DFT results

At the optPBE-vdW level, Lu2SeO5 in Aem2 (remark: doubtful: the cell isn't fully relaxed) shows a heat of formation of -2.71 eV per atom. At the DFT-HSE06 level, PtCd8 in I4/mmm shows a heat of formation of -0.10 eV per atom. At the RPA@r2SCAN level, WNb4 in C2/m shows a heat of formation of 0.00 eV per atom. At the DFT-HSE06 level, RbK2Cu3P2 in R-3m shows a heat of formation of -0.41 eV per atom. At the vdW-DF2 level, Mn2Fe3Co3 in R-3m (remark: doubtful: it includes the strain energy of another functional's geometry) shows a heat of formation of 0.17 eV per atom. At the DFT-PBEsol level, Ni2Fe2Co2Pd in Pm (Pm order with 46% unlike pairs) shows a heat of formation of 0.07 eV per atom. According to DFT-PBEsol, LuAg4 in I4/m has a heat of formation of -0.24 eV per atom. At the DFT-PBEsol level, MgCdHg2Se4 in Pmm2 shows a heat of formation of -0.53 eV per atom. At the GAM level, Co2Pt2Ni3 in R3m (remark: doubtful: it includes the strain energy of another functional's geometry) shows a heat of formation of 0.05 eV per atom. At the vdW-DF2 level, Y3Au2Al7 in R-3m shows a heat of formation of -0.58 eV per atom. At the DFT-r2SCAN level, Sn4Se5Te3 in P3m1 (remark: doubtful: it includes the strain energy of another functional's geometry) shows a heat of formation of -0.08 eV per atom. At the LAK level, Ba5Bi4 in Cmce (remark: doubtful: it includes the strain energy of another functional's geometry) shows a heat of formation of -1.01 eV per atom. At the DFT-PBEsol level, HfSiC2 in P-4m2 shows a heat of formation of 0.01 eV per atom. At the DFT-r2SCAN level, VBPO in P4/nmm shows a heat of formation of -0.68 eV per atom. At the MACE-MPA-0 (machine-learned potential) level, Mg2Ga2O5 in P63/mmc shows a heat of formation of -2.31 eV per atom. At the DFT (LDA) level, InB4N2As3 in R3m (remark: doubtful: it includes the strain energy of another functional's geometry) shows a heat of formation of -0.08 eV per atom. According to BEEF-vdW, Ti2FeCoSb2 in R3m has a heat of formation of -0.44 eV per atom. According to r2SCAN+rVV10, Cu3AuSn6 in R-3m has a heat of formation of 0.00 eV per atom. According to rVV10, W2MnTe4Se2 in P3m1 (remark: not the ground state) has a heat of formation of -0.06 eV per atom. At the DFT-r2SCAN level, ZrNiCuSi2 in I-4m2 shows a heat of formation of -0.70 eV per atom. According to DFT-PBEsol, HfSi5N8 in I-4 has a heat of formation of -1.15 eV per atom. At the DFT-PBEsol level, V5Mn3 in P4/mmm shows a heat of formation of -0.28 eV per atom. At the DFT-HSE06 level, ScHfAs in P4/nmm (remark: doubtful: it includes the strain energy of another functional's geometry) shows a heat of formation of -0.99 eV per atom. At the DFT-PBEsol level, Sc4W3S in Cmmm shows a heat of formation of 0.33 eV per atom.